When Ca4MgCu (space group F-43m) is calculated with DFT-r2SCAN, the bulk modulus is 26 GPa.